| Formula | System | Method | Remark | Isotropic ¹¹⁵In hyperfine coupling [MHz] | Principal ¹¹⁵In hyperfine value (smallest in size) [MHz] | Principal ¹¹⁵In hyperfine value (middle in size) [MHz] | Principal ¹¹⁵In hyperfine value (largest in size) [MHz] |
|---|---|---|---|---|---|---|---|
| amorphous InGaZnO4 | In atom (neighbours O at 2.07, 2.10, 2.11, 2.19 and 2.61 Å; H at 2.21 Å; nearest metal Ga at 3.21 Å; 2.21 Å from the defect) at interstitial H (charge 0; as H on metal; nearest metals Zn at 1.7 Å, In at 2.2 Å, Ga at 2.7 Å, Ga at 3.1 Å and Ga at 3.2 Å) | LAK on r²SCAN geometries | a learned potential made the glass; the structure isn't a minimum in HSE06; the isotropic part lacks core polarization; this form is never the stable one in HSE06 | -119 | -95.0 | -128 | -133 |